compound & system & functional & radius of the widest straight channel through the sheet (to the nuclei) [Å] & out-of-plane buckling [Å] & largest displacement of an atom as the defect relaxes [Å] \\
\hline
free-standing graphene with a 16-atom hole (four rings, fused as in pyrene) whose 10 rim atoms each carry one F & in a periodic sheet of 122 atoms & r2SCAN+rVV10 & 2.82 & 1.07 & 1.67 \\